DFT results

compound & space group & case & functional & volume per atom [A^3/atom] \\
\hline
BiSb (bismuth antimonide) & P6_3/mmc, hexagonal & - & PBE+D4 & 31.6 \\
Pt3PdGe2Si2 & Pm, monoclinic & under 4 GPa pressure & LDA & 14.9 \\
MgCd2S3 & P6_3mc, hexagonal & under 4.5 GPa pressure & SevenNet-l3i5 (machine-learned potential) & 23.4 \\
Hf2ZrSnSe8 & I-42m, tetragonal & - & r2SCAN & 24.2 \\